Computed values

Formula & Symmetry & System & Functional & Result \\
\hline
TiNiPt2Al2 & Amm2 & - & PBEsol & enthalpy of formation -0.77 eV per atom \\
AsGa$_2$In$_2$PSb$_2$ & #3 & (2+2) SL & SevenNet-0 (machine-learned potential) & enthalpy of formation -0.18 eV per atom \\
Mo2IrPt5 & Amm2 & - & PBEsol & volume per atom 14.9 A^3/atom \\
SiTaTi & #125 & (2+2) SL & PBEsol+SOC & volume per atom 15.4 A^3/atom \\
AuGa$_2$PdZr$_2$ & #187 & (1+1) SL & r²SCAN & enthalpy of formation -0.70 eV per atom \\
Al$_2$NbTi & #123 & (3+3) SL & HSE06 & enthalpy of formation -0.42 eV per atom \\
Al$_3$Nb$_2$Pt$_3$ & #47 & (1+1) SL & PET-MAD-S 1.6 (machine-learned potential) & bulk modulus B$_0$ 188 GPa \\
Ba4Sr6PdPt & Pmmn & 2 + 2 superlattice & PBEsol & volume per atom 47.3 A^3/atom \\
GaGeNi$_4$Sr$_2$ & #25 & (1+1) SL & PET-OMat-S (machine-learned potential) & Voigt–Reuss–Hill shear modulus 24.79 GPa; aggregate Young's modulus Y (VRH) 64.94 GPa; highest phonon frequency at q = 0 for the cell used in the calculation 285.8 cm⁻¹; polycrystalline Poisson's ratio ν (Hill average) 0.310; isotropic aggregate V$_P$ 3.909 km s⁻¹; transverse elastic wave velocity in the polycrystal 2.052 km s⁻¹ \\
Co10CuPd & P-6m2 & 1 + 1 superlattice & mBEEF & electronic DOS in a window of about ±0.4 eV centered on the Fermi energy 0.744 states/eV per atom; DOS spin polarization near E$_F$ -63.41 %; maximum site-projected spin moment 1.864 μB \\
Cr3Mo3Si2 & R32 & 1 + 1 superlattice & rSCAN & electronic DOS in a window of about ±0.4 eV centered on the Fermi energy 0.602 states/eV per atom \\
Pt$_2$Sc$_3$Ti & #123 & - & PBEsol & electronic DOS in a window of about ±0.4 eV centered on the Fermi energy 0.967 states/eV per atom \\
PbRh$_{10}$Sn & #65 & (2+2) SL & PBEsol & electronic DOS in a window of about ±0.4 eV centered on the Fermi energy 1.230 states/eV per atom \\
PtSe$_2$ & #205 & - & r²SCAN & electronic DOS in a window of about ±0.4 eV centered on the Fermi energy 0.608 states/eV per atom \\
BiInMnZr$_6$ & #174 & - & WC & computed E$_g$ 0.00 eV \\
Cd$_3$Se$_2$Te$_4$Zn$_3$ & #6 & - & r²SCAN & average distance from Se to its 4 nearest neighbors 2.616 Å \\